Simulation summary

1. Al$_{3}$Ta in I4/mmm, No. 139, Ta_Al antisite paired with an Al interstitial, lowest-energy structure identified, Al3Ti-type (D0_22) host: r²SCAN + dilute-defect thermodynamics with r²SCAN vibrations (remark: not checked against measurements) log10 of the equilibrium concentration per lattice site at 400 °C (stoichiometric crystal) -37.6, log10 of the equilibrium concentration per lattice site at 400 °C (0.2 at.% excess Al) -45.0, log10 of the equilibrium concentration per lattice site at 400 °C (0.2 at.% excess Ta) -32.0